{"formula": "Sc2ZrRe5", "sg": "R-3m", "case": "(40-41) surface", "xc": "r2SCAN meta-GGA", "surface energy [J/m²]": 2.8}
{"formula": "FeCoMg30O32", "sg": "#123", "xc": "r²SCAN+U", "volume [Å³ per atom]": 9}
{"formula": "MgPd2Zn", "sg": "I4/mmm", "xc": "r2SCAN meta-GGA", "energy of formation [eV per atom]": -0.7}
{"formula": "GeV2MoO10", "sg": "P21", "xc": "r²SCAN+U", "shear modulus [GPa]": 44, "Young's modulus [GPa]": 105}
{"formula": "TiSnO4", "sg": "P2/c", "xc": "G0W0 with the Bethe-Salpeter equation (from r²SCAN)", "energy of the lowest direct exciton by G0W0 and the Bethe-Salpeter equation [eV]": 4.19, "computed binding energy of the exciton that the optical gap counts [eV]": 0.64}
{"formula": "GaAgY2", "sg": "#225", "case": "neutral Ga-site vacancy (V_Ga)", "xc": "r2SCAN meta-GGA", "change of the net moment by a vacancy [μB]": 0.00}
{"formula": "calcite-type AlBO3", "xc": "DD-r²SCANH", "computed band gap [eV]": 10.1}
{"formula": "PbSr2Li6O6", "sg": "#148", "xc": "GGA-PBEsol", "shear modulus [GPa]": 51, "Young's modulus [GPa]": 128}